Computed values

W3Re (space group Immm, orthorhombic), -0.8% [010] uniaxial strain / GGA-PBEsol / calculated band gap: 0.00 eV; vs measured: unstrained W3Re (A15, Pm-3n): band gap = 0 eV (a metal, no gap)
Bi2Sb4Se3Te6, nanosheet, biaxial strain ε∥ = +2% / GGA-PBEsol / calculated band gap: 0.43 eV
GaSe (gallium selenide), nanosheet, biaxial strain ε∥ = +2% / r²SCAN / electron affinity: 3.98 eV
ordered Mg0.5Zn0.5Li3 (space group P4/mmm, tetragonal) / LDA / density of states within about 0.2 eV of the Fermi level: 0.443 states/eV per atom
CoCu2Pd3In6 (space group P2/m, monoclinic), with the lattice vectors of CoCu2Au3In6 / GGA-PBE / mean distance to the nearest neighbour: 2.747 Å / mean distance from the Pd site to its 10 nearest neighbours: 2.822 Å
CoPtGeSi (space group P4mm, tetragonal) / LAK / formation energy: -0.08 eV/atom
KTmCoF6 (space group P321) / PBE+U / volume: 16.6 Å³/atom
InGa2AlO6 (space group Cm, monoclinic), under an applied pressure of 12 GPa / GGA-PBE / calculated smallest direct gap: 2.557 eV
Bi2RuFeO6 (space group Pmm2), +1% biaxial strain in the (100) plane / rev-vdW-DF2 (remark: doubtful) / longest distance from O to its first shell of neighbours: 2.265 Å / strain normal to the (100) plane: -0.914 %
InGaPAs (space group R3m), -1% biaxial strain in the (0001) plane / GGA-PBEsol / lattice constant a: 4.029 Å / lattice constant c: 20.23 Å / density: 5.087 g/cm³ / mean distance to the nearest neighbour: 2.461 Å / shortest distance from In to its first shell of neighbours: 2.541 Å / longest distance from In to its first shell of neighbours: 2.554 Å
TaSnS4, nanosheet, biaxial strain ε∥ = +1% / PET-MAD-S 1.6 (machine-learned potential) / energy relative to the unstrained cell: 1.782 meV/atom / mean in-plane stress, positive in tension: 0.736 N/m
Co2NiCu (space group Pmm2, orthorhombic), (001) plane strained biaxially by -2.4% / GGA-PBEsol / lattice constant a: 2.402 Å / lattice constant b: 3.962 Å / lattice constant c: 4.350 Å / density: 9.631 g/cm³ / mean distance to the nearest neighbour: 2.402 Å / shortest distance from Ni to its first shell of neighbours: 2.402 Å
In2SbCl, sheet / HSE / calculated smallest direct gap: 1.813 eV
Ca2LaTaN4 (space group I-4m2) / GGA-PBEsol / lattice constant a: 4.702 Å / lattice constant c: 10.16 Å / density: 6.741 g/cm³ / mean distance to the nearest neighbour: 2.247 Å
HfPtSi4 (space group Amm2, orthorhombic) / r²SCAN / density of states within about 0.2 eV of the Fermi level: 0.433 states/eV per atom
AlVC2 (space group P3m1, trigonal) / AM05 (remark: doubtful: it includes the strain energy of another functional's geometry) / formation energy: 0.20 eV/atom